DFT results

Crystal; Space group; Case; Functional; Result
L12 Ni3Pd; Pm-3m; no spin; DFT (PBE); "a-axis length 3.635 angstrom; mass density 9.764 g/cm3; average nearest-neighbor distance 2.571 angstrom"
NaFeAs3O9; P-6c2; -; PBE+U; "a-axis length 6.926 angstrom; c-axis lattice parameter 10.31 angstrom"
LaNiRhGe2; P4/nmm, No. 129; -; DFT (PBE); "a-axis length 4.239 angstrom; c-axis lattice parameter 9.986 angstrom"
NbSSe; P-6m2; -; PBE+D3(BJ); "a-axis length 3.358 angstrom; c-axis lattice parameter 23.74 angstrom; mass density 5.842 g/cm3; average nearest-neighbor distance 2.527 angstrom; shortest Se–X distance (X in the first shell) 2.580 angstrom; distance from selenium to the furthest atom in its first coordination sphere 2.581 angstrom"